Computed values

[Meep, on r2SCAN+U with the gap of HSE06] Zn3CoFe8O16 (P-4m2): wire-grid polarisation extinction ratio for 365 nm light = 2.7 dB, wire grid polarizer transmission (365 nm) = 91 %
[Meep, on r2SCAN] V5Cr (Cmmm): wire-grid polarisation extinction ratio for 365 nm light = 44.6 dB, wire grid polarizer transmission (365 nm) = 62 %
[Meep, on r2SCAN with the gap of G0W0 from r2SCAN] vysotskite (PdS) (P42/m), gap: G0W0, wavelength: 365, period: 100, width: 30, height: 150: wire-grid polarisation extinction ratio for 365 nm light = 34.5 dB, wire grid polarizer transmission (365 nm) = 64 %
[Meep, on r2SCAN] La3Ir2Zn3 (Cmcm): wire-grid polarisation extinction ratio for 365 nm light = 28.0 dB, wire grid polarizer transmission (365 nm) = 67 %
[Meep, on PBEsol] La3MgN (Pm-3m), gap: HSE06, wavelength: 365, period: 100, width: 30, height: 150: wire-grid polarisation extinction ratio for 365 nm light = 15.3 dB, wire grid polarizer transmission (365 nm) = 62 %
[Meep, on r2SCAN] TiCo4Ga3 (R-3m): wire-grid polarisation extinction ratio for 365 nm light = 34.8 dB, wire grid polarizer transmission (365 nm) = 65 %
[Meep, on r2SCAN] MnGe2Te4 (R-3m): wire-grid polarisation extinction ratio for 365 nm light = 34.8 dB, wire grid polarizer transmission (365 nm) = 64 %
[Meep, on r2SCAN] MnNi6As (P4/mmm): wire-grid polarisation extinction ratio for 365 nm light = 27.0 dB, wire grid polarizer transmission (365 nm) = 68 %
[Meep, on r2SCAN] IrAu7 (Fm-3m): wire-grid polarisation extinction ratio for 365 nm light = 20.1 dB, wire grid polarizer transmission (365 nm) = 64 %
[Meep, on r2SCAN] gamma-TiAl (P4/mmm): wire-grid polarisation extinction ratio for 365 nm light = 25.8 dB, wire grid polarizer transmission (365 nm) = 65 %
[Meep, on r2SCAN+rVV10 with the gap of HSE06] ordered In0.75Al0.25As (P-43m): wire-grid polarisation extinction ratio for 365 nm light = 23.9 dB, wire grid polarizer transmission (365 nm) = 68 %
[Meep, on r2SCAN] AcHf2N3 (Immm): wire-grid polarisation extinction ratio for 365 nm light = 12.7 dB, wire grid polarizer transmission (365 nm) = 70 %
[Meep, on r2SCAN+rVV10] Ta3MoS8 (Cm): wire-grid polarisation extinction ratio for 365 nm light = 19.5 dB, wire grid polarizer transmission (365 nm) = 71 %
[Meep, on r2SCAN+U with the gap of HSE06] BaV4O9 (P2/c): wire-grid polarisation extinction ratio for 365 nm light = 2.9 dB, wire grid polarizer transmission (365 nm) = 87 %
[Meep, on r2SCAN+rVV10] Hf2SiSe2 (R-3m): wire-grid polarisation extinction ratio for 365 nm light = 20.1 dB, wire grid polarizer transmission (365 nm) = 69 %
[Meep, on r2SCAN] Sc3IrC4 (C2/m): wire-grid polarisation extinction ratio for 365 nm light = 28.3 dB, wire grid polarizer transmission (365 nm) = 65 %